Simulation summary

When a surface Zn atom (bonded to 3 O, and to Cl of the adsorbate; 1.4 Å below the adsorbate-free surface's top heavy atom; Zn-O 1.95 to 1.97 Å, Zn-adsorbate Cl 2.44 Å) beside intact adsorbed HfCl4 on hydroxylated wurtzite ZnO(0001), with 5.6 bridging OH per nm² (coverage 0.92 per nm²) is calculated with PBEsol ΔSCF on r2SCAN+rVV10 geometries (remark: its lab check passed, but had no case like this; the slab has an unscreened polarization field; the slab's own field lowers the top's lines by roughly 0.2 eV against the substrate's; a bond of the surface opens), the Zn 2p3/2 binding energy shift relative to the substrate peak is 0.67 eV.